Calculated properties

Ti2CN (space group I41/amd), Sb_i diffusion, an ordered alloy / optB86b-vdW on r2SCAN geometries (remark: not checked against measurements) / migration energy in the (001) plane: 4.21 eV / upper limit on the migration energy for diffusion in all three dimensions: 4.21 eV / dissolution energy of Sb at the rate-limiting saddle point (reference: bulk antimony): 15.87 eV / true interstitial energy above the ground-state configuration on a host lattice site: 3.11 eV / interstitial migration energy Em along a path that never takes a substitutional site: 1.12 eV
diffusion of the interstitial O in bulk C54 TiSi2 / RPBE+D4 (remark: the same calculation in r2SCAN missed its lab check) / activation barrier for migration: 0.35 eV
diffusion of the interstitial B along the coincidence interface of NiAl(110) with O-terminated α-quartz SiO2(0001), matched at 15:8 surface cells, rotated by 30°, SiO2 strained by 2.9% and 0.8% / DFT-PBEsol (remark: the same calculation in r2SCAN missed its lab check; an idealized interface; a path might leave an antisite behind; some host atoms leave their sites in the lowest form) / energy barrier to migration along [001]: 1.77 eV / energy barrier to migration along [1-10]: 1.79 eV / lowest activation energy for migration along the boundary minus that in the bulk: 1.61 eV / migration barrier in the easiest direction minus the bulk's, plus the segregation energy: -1.61 eV
tungsten mononitride (space group Pm-3m), Hf_i diffusion / DFT-r2SCAN (remark: not checked against measurements; a lower path may be missing) / Em (3D): 6.30 eV / dissolution energy of Hf at the rate-limiting saddle point (reference: bulk hafnium): 5.03 eV